Calculated properties

At the DD-r2SCANH with spin-orbit coupling level, BiCuSnO2S (#129) shows a difference between the lowest direct and fundamental band gaps (E_dir − E_g) in DD-r2SCANH of 0.18 eV. According to DFT (r2SCAN), HfTa9O25 (#2) (element: O) has an O vacancy formation energy E_vac at the surface of -0.07 eV. According to DFT (r2SCAN), ordered Sr2Ca3O13P3 (#143) has a magnetic moment of 0.00 Bohr magnetons per atom. At the r2SCAN+rVV10, against HSE06's band edges level, the H interstitial (H(i)) in ordered W0.5Mo0.5SeS (#187) shows a formation energy of interstitial H⁺ with the Fermi level at the valence band maximum of 0.70 eV.